First-principles data

1. VFeSb [P63/mmc], (11-20) surface, 6.5 Å film: PBEsol (remark: doubtful) DOS within ~0.2 eV of EF 1.307 states/eV per atom, spin polarization P close to the Fermi level -31.16 %, largest on-site spin moment 2.205 Bohr magnetons
2. Ti₂W₂C₃(001) slab [C2/m, no. 12], 5.1 Å thick film: SOGGA DOS within ~0.2 eV of EF 0.691 states/eV per atom